Within PBEsol on r2SCAN+rVV10 geometries, a substrate-free HfO2 film 6 cation layers thick, cut parallel to the (100) plane of the non-polar Pbcn crystal (O exchanged for NH on both surfaces at 1 per 30 Å² each, indexed to lattice parameters 4.9, 5.7 and 5.2 Å) (remark: not checked against measurements) is found to have an E_surf (mean of both faces, relative to the crystal and free NH3 and H2O at 0 K) of 2.6 J/m², an energy above the monoclinic bulk (space group P21/c), with NH3 and H2O referenced to the free molecules at 0 K of 928.7 meV per cation, a parent bulk phase energy with the monoclinic (P21/c) bulk set to zero of 133.1 meV per cation and a reaction energy ΔE per replacement of O with NH on the pristine film, consuming NH3 and releasing H2O (negative if favourable) of 1.193 eV.